DFT results

At the PBE level, FeCaO₂ (P4/mmm) (on the lattice of CaCuO2) shows a density of states within about 0.2 eV of the Fermi energy of 0.459 states/eV per atom, a ⟨vF⟩ of 3.642 10⁵ m/s, a DOS spin polarization near EF of -59.20 % and a largest local spin magnetic moment μ_spin of 2.672 μ_B.

At the PBE level, WNbTaC₃ (P3m1) (-1.5% biaxial strain in the (0001) plane) shows a density of states within about 0.2 eV of the Fermi energy of 0.394 states/eV per atom, an E_strain of 9.245 meV atom⁻¹ and a direction-averaged in-plane stress σip (positive for tension) of -8.823 GPa.

At the LDA level, Cu₂Rh (P3̄m1) shows a density of states within about 0.2 eV of the Fermi energy of 0.839 states/eV per atom.

According to PBEsol, FeNiB (Ima2) (at 8 GPa) has a density of states within about 0.2 eV of the Fermi energy of 0.781 states/eV per atom, a DOS spin polarization near EF of -32.35 % and a largest local spin magnetic moment μ_spin of 1.729 μ_B.

Measurements on Ni (Fm-3m) find an ordered moment of 0.6 μB (fcc, for Ni, 0 K, neutron diffraction) and a C12 of 147 GPa (fcc, single crystal). At the PBE level, face-centered cubic Ni shows a density of states within about 0.2 eV of the Fermi energy of 1.532 states/eV per atom, a ⟨vF⟩ of 3.041 10⁵ m/s, a DOS spin polarization near EF of -78.72 %, a largest local spin magnetic moment μ_spin of 0.664 μ_B and a C12 of 173.2 GPa.

At the PBEsol level, Al₃RhRu₄Ti₂ (P4mm) (-2.25% biaxial strain in the (110) plane, other dimensions held) shows a density of states within about 0.2 eV of the Fermi energy of 0.458 states/eV per atom and a direction-averaged in-plane stress σip (positive for tension) of -13.50 GPa.

At the PBE level, Cu₃MnNi₄ (I4/mmm) shows a density of states within about 0.2 eV of the Fermi energy of 0.942 states/eV per atom, a DOS spin polarization near EF of -26.61 % and a largest local spin magnetic moment μ_spin of 3.329 μ_B.

According to PBE, VNb₂N₃ (Immm) has a density of states within about 0.2 eV of the Fermi energy of 0.574 states/eV per atom, a DOS spin polarization near EF of 20.22 % and a largest local spin magnetic moment μ_spin of 0.972 μ_B.

According to WC, NiPtFeMn (Pmmm) (+1.6% biaxial strain in the (010) plane) has a density of states within about 0.2 eV of the Fermi energy of 1.104 states/eV per atom, a ⟨vF⟩ of 2.890 10⁵ m/s, a DOS spin polarization near EF of -37.14 % and a largest local spin magnetic moment μ_spin of 3.260 μ_B.

According to rSCAN, CoSe (P6₃/mmc) has a density of states within about 0.2 eV of the Fermi energy of 0.804 states/eV per atom and a ⟨vF⟩ of 3.479 10⁵ m/s.

According to PBEsol, HgMnTe₂ (P4̄m2) (remark: not the ground state; doubtful) has a density of states within about 0.2 eV of the Fermi energy of 0.151 states/eV per atom and a DOS spin polarization near EF of -1.25 %.

According to PBEsol, WTiGe (P6̄2m) has a density of states within about 0.2 eV of the Fermi energy of 0.882 states/eV per atom.

When Au (Fm-3m) is measured, the shear modulus is 28.2 GPa (polycrystal), the Young's modulus is 80 GPa (fcc, 293 K), the C11 is 192.44 GPa (single crystal, 296.5 K) and the C12 is 162.98 GPa (single crystal, 296.5 K). At the r2SCAN level, fcc Au shows a density of states within about 0.2 eV of the Fermi energy of 0.272 states/eV per atom, a ⟨vF⟩ of 14.20 10⁵ m/s, a shear modulus (VRH average) of 20.03 GPa, a VRH-averaged elastic modulus E of 57.59 GPa, a C11 of 169.6 GPa and a C12 of 146.3 GPa.

As measured, PtMn (P4/mmm) has an ordered moment of 4.3 μB (for Mn, atomically ordered). According to revPBE, CuAu-I-type PtMn (remark: not the ground state) has a density of states within about 0.2 eV of the Fermi energy of 0.523 states/eV per atom, a ⟨vF⟩ of 5.329 10⁵ m/s, a DOS spin polarization near EF of -12.22 % and a largest local spin magnetic moment μ_spin of 3.687 μ_B.

According to PBE, InCuO₂ (R3m) has a density of states within about 0.2 eV of the Fermi energy of 0.405 states/eV per atom and a ⟨vF⟩ of 1.853 10⁵ m/s.

According to PBEsol, Pd2CdAl3 (Fmm2) has a density of states within about 0.2 eV of the Fermi energy of 0.403 states/eV per atom.

According to r2SCAN, NiLa₂SiTe₆ (P4/mmm) (at 5 GPa) has a density of states within about 0.2 eV of the Fermi energy of 0.483 states/eV per atom.

According to vdW-DF-cx, TlCuLi₂As₂ (R3m) (at 10 GPa) has a density of states within about 0.2 eV of the Fermi energy of 0.105 states/eV per atom.

According to PW91, VBO₃ (R3̄c) (on the lattice of AlBO3) has a density of states within about 0.2 eV of the Fermi energy of 0.319 states/eV per atom, a DOS spin polarization near EF of 100 % and a largest local spin magnetic moment μ_spin of 1.839 μ_B.

According to r2SCAN, CdAl5 (P2/m) (remark: doubtful: the k-mesh, or the interpolation on it, may be too coarse) has a density of states within about 0.2 eV of the Fermi energy of 0.351 states/eV per atom.

According to PBE, SnNbCaPbO₆ (F4̄3m) has a density of states within about 0.2 eV of the Fermi energy of 0.508 states/eV per atom.

At the PBEsol level, TaHfSr₂O₆ (I4/m) shows a density of states within about 0.2 eV of the Fermi energy of 0.211 states/eV per atom.

At the r2SCAN level, LaFeAl2O6 (P4/mmm) (remark: not the ground state) shows a density of states within about 0.2 eV of the Fermi energy of 0.100 states/eV per atom, a DOS spin polarization near EF of -99.47 % and a largest local spin magnetic moment μ_spin of 3.953 μ_B.

According to PBEsol, MoAg (Cmmm) (+0.8% biaxial strain in the (001) plane) has a density of states within about 0.2 eV of the Fermi energy of 0.729 states/eV per atom, a ⟨vF⟩ of 5.497 10⁵ m/s, an E_strain of 2.179 meV atom⁻¹ and a direction-averaged in-plane stress σip (positive for tension) of 2.878 GPa.

At the r2SCAN level, CrTa₂N₃ (P6̄m2) (at 4 GPa) (remark: doubtful) shows a density of states within about 0.2 eV of the Fermi energy of 0.481 states/eV per atom.

At the PBEsol level, a 2D slab of ordered ReS₁.₅Se₀.₅ shows a density of states within about 0.2 eV of the Fermi energy of 0.241 states/eV per atom.

At the AM05 level, ordered W₀.₅Mo₀.₅ (Cmmm) (+1.6% uniaxial strain along [001], other dimensions held) shows a density of states within about 0.2 eV of the Fermi energy of 0.541 states/eV per atom, a ⟨vF⟩ of 7.774 10⁵ m/s and a uniaxial stress (+ tensile, − compressive) of 7.560 GPa.

According to RPBE, gamma-TiH (P4₂/mmc) has a density of states within about 0.2 eV of the Fermi energy of 0.547 states/eV per atom and a ⟨vF⟩ of 2.565 10⁵ m/s.

At the PBE level, Pd₄Ge₂Si₃ (Amm2) shows a density of states within about 0.2 eV of the Fermi energy of 0.358 states/eV per atom.

According to PBE, Sn₂CGe (P3m1) (+2% uniaxial strain along [0001]) has a density of states within about 0.2 eV of the Fermi energy of 0.274 states/eV per atom, a ⟨vF⟩ of 3.999 10⁵ m/s, an E_strain of 3.823 meV atom⁻¹ and a uniaxial stress (+ tensile, − compressive) of 2.490 GPa.

According to PBE, NiCoRuGe₆ (Imm2) (on the lattice of RuCoNiSi6) has a density of states within about 0.2 eV of the Fermi energy of 0.351 states/eV per atom.

According to revPBE, AgInSn (Cm) (-1% biaxial strain in the (010) plane) has a density of states within about 0.2 eV of the Fermi energy of 0.417 states/eV per atom.